Computed values

[PBEsol] Si (space group Fd-3m), ordered alloy formed by replacing 1 out of every 16 Si atoms with In, neutral Si15In cell of symmetry F-43m, in shear on (111) along [11-2], other stresses relaxed: Cauchy shear stress at 21% shear strain = 4.94 GPa, Cauchy shear stress at 24.5% shear strain = 5.22 GPa, Cauchy shear stress at 28% shear strain = 5.36 GPa, Cauchy shear stress at 29.8% shear strain = 5.28 GPa, Cauchy shear stress at 31.5% shear strain = 5.09 GPa